First-principles data

Within DFT-r2SCAN, Ti3Mn2Pt (P4/mmm, no. 123) is found to have an absorption of a small sphere in water (400 to 700 nm) of 8.4 μm²/μm³ and an absorption of a small sphere in water (700 to 1350 nm) of 3.2 μm²/μm³.
AgSc2InTe4 (Cmcm, no. 63) was studied in r2SCAN+rVV10, where its absorption of a small sphere in water (400 to 700 nm) equals 10 μm²/μm³ and its absorption of a small sphere in water (700 to 1350 nm) equals 1.8 μm²/μm³.
Within DFT-r2SCAN, Ba2Mg4GaGe3 (P-4m2, no. 115) is found to have an absorption of a small sphere in water (400 to 700 nm) of 12 μm²/μm³ and an absorption of a small sphere in water (700 to 1350 nm) of 8.9 μm²/μm³.
Within DFT-r2SCAN, Mg6Ir2Pd (P-3m1, no. 164) is found to have an absorption of a small sphere in water (400 to 700 nm) of 21 μm²/μm³ and an absorption of a small sphere in water (700 to 1350 nm) of 5.1 μm²/μm³.
CaSc2Zn3 (P4/mmm) was studied in DFT-r2SCAN, where its absorption of a small sphere in water (400 to 700 nm) equals 20 μm²/μm³ and its absorption of a small sphere in water (700 to 1350 nm) equals 8.2 μm²/μm³.
LaAgZnIn (F-43m, no. 216) was studied in DFT-r2SCAN, where its absorption of a small sphere in water (400 to 700 nm) equals 20 μm²/μm³ and its absorption of a small sphere in water (700 to 1350 nm) equals 4.2 μm²/μm³.
Within DFT-r2SCAN, ScFe4Sn (F-43m, no. 216) is found to have an absorption of a small sphere in water (400 to 700 nm) of 14 μm²/μm³ and an absorption of a small sphere in water (700 to 1350 nm) of 5.1 μm²/μm³.
Within DFT-r2SCAN, La8RuAu2 (C2/m) is found to have an absorption of a small sphere in water (400 to 700 nm) of 19 μm²/μm³ and an absorption of a small sphere in water (700 to 1350 nm) of 4.3 μm²/μm³.
Within DFT-r2SCAN, Ca3In12Ga (P4/mmm) is found to have an absorption of a small sphere in water (400 to 700 nm) of 7.9 μm²/μm³ and an absorption of a small sphere in water (700 to 1350 nm) of 1.4 μm²/μm³.
SrRhZn (Pnma, no. 62) was studied in DFT-r2SCAN, where its absorption of a small sphere in water (400 to 700 nm) equals 19 μm²/μm³ and its absorption of a small sphere in water (700 to 1350 nm) equals 6.4 μm²/μm³.
Y2Pt4Al3 (Cmce, no. 64) was studied in DFT-r2SCAN, where its absorption of a small sphere in water (400 to 700 nm) equals 19 μm²/μm³ and its absorption of a small sphere in water (700 to 1350 nm) equals 5.6 μm²/μm³.
Within DFT-r2SCAN, Y3Pd2Ga4 (C2/m, no. 12) is found to have an absorption of a small sphere in water (400 to 700 nm) of 19 μm²/μm³ and an absorption of a small sphere in water (700 to 1350 nm) of 4.0 μm²/μm³.
YRuGeSi (P2_1/m, no. 11) was studied in DFT-r2SCAN, where its absorption of a small sphere in water (400 to 700 nm) equals 12 μm²/μm³ and its absorption of a small sphere in water (700 to 1350 nm) equals 6.9 μm²/μm³.
Within DFT-r2SCAN, Hf2PtP (P2_1/m, no. 11) is found to have an absorption of a small sphere in water (400 to 700 nm) of 13 μm²/μm³ and an absorption of a small sphere in water (700 to 1350 nm) of 5.9 μm²/μm³.
Ti2Ru3Sn (P4/mmm, no. 123) was studied in DFT-r2SCAN, where its absorption of a small sphere in water (400 to 700 nm) equals 6.5 μm²/μm³ and its absorption of a small sphere in water (700 to 1350 nm) equals 2.2 μm²/μm³.
Within DFT-r2SCAN, MgNi6ZnN2 (Fm-3m, no. 225) is found to have an absorption of a small sphere in water (400 to 700 nm) of 17 μm²/μm³ and an absorption of a small sphere in water (700 to 1350 nm) of 9.8 μm²/μm³.